Computed values

We ran r²SCAN with HSE06 band edges on Hf on Sr's site in SrHfO3 in Pnma and found that its (2+/+) double donor level below the conduction band is 0.60 eV.
We ran r²SCAN with HSE06 band edges on Sm on the Mg site in kieserite (MgSO4·H2O) (remark: 4f levels left out) and found that its (-/3-) transition level below the conduction band is 2.03 eV.
When a native Ba interstitial in orthorhombic barium titanate is calculated with r²SCAN with HSE06 band edges (remark: By its imaginary polar vibration the perfect crystal would distort at 0 K, and these numbers are for the undistorted form), the (2+/+) double donor level below the conduction band is 0.25 eV.
When interstitial Sn in Ruddlesden-Popper Ba2SnO4 in I4/mmm is calculated with r²SCAN with HSE06 band edges, the (-/2-) double acceptor level below the conduction band is 0.39 eV.
When F on the O site in ε-silver vanadium oxide (4i position, fractional coordinates 0.18, 0, 0.02) is calculated with r²SCAN with HSE06 band edges (remark: further charges may be stable), the (+/0) donor level below the conduction band is 0.15 eV.
We ran r²SCAN with HSE06 band edges on Ni on Lu's site in LuY3O6 in C2 (site 2a at 0 0 0) (remark: further charges may be stable) and found that its (2-/3-) triple acceptor level below the conduction band is 0.64 eV.
We ran DD-RSH-CAM on Ti on Ga's site in wurtzite GaN in P63mc (remark: further charges may be stable; this method failed its lab check on such levels) and found that its (+/0) donor level below the conduction band is 0.32 eV.
We ran r²SCAN with HSE06 band edges on P on the N site in γ-silicon nitride in Fd-3m, cubic (remark: further charges may be stable) and found that its (-/2-) double acceptor level below the conduction band is 0.10 eV.